reaction TiCl4(g) + 13 AlH(CH3)2(g) → Al3Ti(s) + 6 Al(CH3)3(g) + 4 Al(CH3)2Cl(g) + 13/2 H2(g) by r2SCAN+rVV10//rev-vdW-DF2 (remark: this method missed its lab check, putting depositions too far uphill) -> electronic energy of reaction -8.19 eV, free energy of reaction, ΔGr, at 200 °C and a partial pressure of 1 bar for each gas -8.17 eV, free energy of reaction, ΔGr, at 300 °C and a partial pressure of 1 bar for each gas -8.23 eV, free energy of reaction, ΔGr, at 400 °C and a partial pressure of 1 bar for each gas -8.29 eV
reaction NbH3Cp2(g) + 4 SiH2Cl2(g) → NbSi2(s) + 2 SiCl2(g) + 5 C2H2(g) + 7/2 H2(g) + 4 HCl(g) by r2SCAN+rVV10//rev-vdW-DF2 (remark: this method missed its lab check, putting depositions too far uphill) -> electronic energy of reaction 17.30 eV, free energy of reaction, ΔGr, at 200 °C and a partial pressure of 1 bar for each gas 9.93 eV, free energy of reaction, ΔGr, at 300 °C and a partial pressure of 1 bar for each gas 8.55 eV, free energy of reaction, ΔGr, at 400 °C and a partial pressure of 1 bar for each gas 7.16 eV
reaction CH3CH2I(g) → C(s) + CH4(g) + HI(g) by r2SCAN+rVV10//rev-vdW-DF2 (remark: not checked against measurements) -> electronic energy of reaction -0.23 eV, free energy of reaction, ΔGr, at 200 °C and a partial pressure of 1 bar for each gas -0.91 eV, free energy of reaction, ΔGr, at 300 °C and a partial pressure of 1 bar for each gas -1.02 eV, free energy of reaction, ΔGr, at 400 °C and a partial pressure of 1 bar for each gas -1.12 eV
reaction Mo(CH2CHCH2)Cp(CO)2(g) + 8 HCOOH(g) → Mo(s) + 18 CO(g) + 13 H2(g) by optB88-vdW//rev-vdW-DF2 (remark: this method missed its lab check, putting depositions too far uphill) -> electronic energy of reaction 19.91 eV, free energy of reaction, ΔGr, at 200 °C and a partial pressure of 1 bar for each gas 1.79 eV, free energy of reaction, ΔGr, at 300 °C and a partial pressure of 1 bar for each gas -1.26 eV, free energy of reaction, ΔGr, at 400 °C and a partial pressure of 1 bar for each gas -4.32 eV